{"formula": "amorphous InGaZnO4 generated with a cooling rate of 3 K/ps", "case": "O atom (neighbours Zn at 1.84 Å (which has 4 O), Zn at 1.91 Å (4 O), In at 2.03 Å (5 O); 2.3 Å from the defect) at an O vacancy holding one H (charge -1; as H on metal; the missing O was bonded to 2 In and 1 Zn; nearest metals In at 1.8 Å, In at 1.8 Å, Zn at 2.0 Å, Ga at 3.0 Å and Ga at 3.4 Å)", "xc": "r²SCAN ΔSCF", "remark": "not checked against measurements; a learned potential made the glass; metals trap two of the electrons, and in HSE06 such forms are almost never as stable as charge +1; without the cell's charged background, about 0.2 eV higher per unit of positive charge", "core-level O 1s binding-energy shift (relative to its element's mean in the defect-free film) [eV]": -0.91}
{"formula": "low quartz (SiO2)", "case": "defect pair of a carbon dopant on a silicon site and a lithium interstitial (C_{Si}–Li_{i}), charge -1, atom: O with 1 C at 1.36 Å and 1 Si at 1.64 Å, 1.4 Å from the defect", "xc": "PBEsol ΔSCF on r²SCAN geometries", "remark": "such values missed their lab check", "core-level O 1s binding-energy shift (relative to the perfect crystal) [eV]": -0.67}